HSE06 run on LuHO in P4/nmm, no. 129 finished: computed VBM–CBM gap = 2.78 eV
r²SCAN run on Cs2NiSb2 in Pnma, no. 62 finished: heat of formation = -0.43 eV atom⁻¹
r2SCAN+rVV10 run on RbBa3N in P63/mmc, no. 194 finished: magnetization M = 0.00 μB per atom
DD-r2SCANH with spin-orbit coupling run on β-Tl2TeO3 finished: computed VBM–CBM gap = 3.04 eV